Calculations on the ionization equilibrium [Cu(HSO$_4$)(H$_2$O)$_5$]⁺ ⇌ H⁺ + [Cu(SO$_4$)(H$_2$O)$_5$] in aqueous media (ligand, in any protonation state: sulfate) with LC-ωPBE-D3(BJ)/SMD//B3LYP-D4 with no outer waters and a literature proton hydration energy (remark: the same calculation in ωB97M-V/SMD missed its lab check; the method's mean absolute error on like measurements is 4.1 log units) yield a pKa at 25 °C of -1.2.
Calculations on the ionization equilibrium [SnF(H$_2$O)$_3$]⁺ ⇌ H⁺ + [SnF(OH)(H$_2$O)$_2$] in aqueous media with LC-ωPBE-D3(BJ)/SMD//B3LYP-D4 with no outer waters and a literature proton hydration energy (remark: the same calculation in ωB97M-V/SMD missed its lab check; the method's mean absolute error on like measurements is 4.1 log units) yield a pKa at 25 °C of 3.9.
With ωB97M-V/C-PCM//B3LYP-D4 with no outer waters and a literature proton hydration energy, we obtain for the aqueous protolytic equilibrium [Ce(HSO$_4$)(H$_2$O)$_7$]²⁺ ⇄ [Ce(SO$_4$)(H$_2$O)$_7$]⁺ + H⁺ (ligand, in any protonation state: sulfate) (remark: the same calculation in ωB97M-V/SMD missed its lab check) a pKa at 25 °C of -8.4.
With ωB97M-V/C-PCM//B3LYP-D4 with no outer waters and a literature proton hydration energy, we obtain for the aqueous equilibrium [Mg(H2PO4)(H2O)5]⁺ ⇌ [Mg(HPO4)(H2O)5] + H⁺ (ligand, in any protonation state: phosphate) (remark: the same calculation in ωB97M-V/SMD missed its lab check) a pKa at 25 °C of 5.5.
Calculations on the formation of [TaOCl$_2$(OH)$_3$]²⁻(aq) and H⁺(aq) from [TaCl$_2$(OH)$_4$]⁻(aq) with PBE0-D3(BJ)/SMD//B3LYP-D4 with no outer waters and a literature proton hydration energy (remark: the same calculation in ωB97M-V/SMD missed its lab check; the method's mean absolute error on like measurements is 4.1 log units) yield a pKa at 25 °C of 7.4.
Calculations on the protolytic equilibrium [Sb(C$_6$H$_4$O$_2$)(OH)(H$_2$O)] ⇌ [Sb(C$_6$H$_4$O$_2$)(OH)$_2$]⁻ + H⁺ in aqueous medium (ligand, in any protonation state: catecholate) with ωB97M-V/SMD//B3LYP-D4 with no outer waters and a literature proton hydration energy (remark: this method missed its lab check; the method's mean absolute error on like measurements is 4.1 log units) yield a pKa at 25 °C of 6.7 and a standard Gibbs energy of reaction at 25 °C of 38.4 kJ/mol.
With ωB97M-V/SMD//B3LYP-D4 with 12 explicit outer waters, we obtain for the protolytic equilibrium [Ta(C$_2$H$_3$O$_2$)(OH)$_4$(H$_2$O)] ⇌ [Ta(C$_2$H$_3$O$_2$)(OH)$_5$]⁻ + H⁺ in aqueous medium (ligand, in any protonation state: acetate) (remark: this method missed its lab check; the method's mean absolute error on like measurements is 1.6 log units) a pKa at 25 °C of 3.7 and a standard Gibbs energy of reaction at 25 °C of 21.2 kJ/mol.
Calculations on [Fe(C$_2$H$_3$N$_3$)(H$_2$O)$_5$]3+ = [Fe(C$_2$H$_3$N$_3$)(OH)(H$_2$O)$_4$]2+ + H+ (aqueous) (ligand, in any protonation state: 1,2,4-triazole) with LC-ωPBE-D3(BJ)/SMD//B3LYP-D4 with no outer waters and a literature proton hydration energy (remark: the same calculation in ωB97M-V/SMD missed its lab check; the method's mean absolute error on like measurements is 4.1 log units) yield a pKa at 25 °C of -6.0.
Calculations on the protolytic equilibrium [CrF$_3$(H$_2$O)$_3$] ⇌ [CrF$_3$(OH)(H$_2$O)$_2$]⁻ + H⁺ in aqueous medium with r2SCAN-D4/SMD//B3LYP-D4 with no outer waters and a literature proton hydration energy (remark: the same calculation in ωB97M-V/SMD missed its lab check; the method's mean absolute error on like measurements is 4.0 log units; a structure keeps a stray imaginary mode) yield a pKa at 25 °C of 7.9.
Calculations on the aqueous equilibrium [Mo(OH)3(H2O)3]⁺ ⇌ [Mo(OH)4(H2O)2] + H⁺ with PBE0-D3(BJ)/SMD//B3LYP-D4 with 12 explicit outer waters (remark: the same calculation in ωB97M-V/SMD missed its lab check; the method's mean absolute error on like measurements is 2.2 log units) yield a pKa at 25 °C of 5.2.
Calculations on the aqueous protolytic equilibrium [Co(NH$_2$OH)(H$_2$O)$_5$]²⁺ ⇄ [Co(NH$_2$OH)(OH)(H$_2$O)$_4$]⁺ + H⁺ (ligand, in any protonation state: hydroxylamine) with ωB97M-V/SMD//B3LYP-D4 with 12 explicit outer waters (remark: this method missed its lab check; the method's mean absolute error on like measurements is 1.6 log units) yield a pKa at 25 °C of 7.1 and a standard Gibbs energy of reaction at 25 °C of 40.7 kJ/mol.
With ωB97M-V/SMD//B3LYP-D4 with no outer waters and a literature proton hydration energy, we obtain for the aqueous deprotonation reaction [Cu(C$_3$H$_4$N$_2$)(H$_2$O)$_3$]⁺ → [Cu(C$_3$H$_4$N$_2$)(OH)] + H⁺ + 2 H$_2$O (ligand, in any protonation state: pyrazole) (remark: this method missed its lab check; the method's mean absolute error on like measurements is 4.1 log units) a pKa at 25 °C of 4.6 and a standard Gibbs energy of reaction at 25 °C of 26.3 kJ/mol.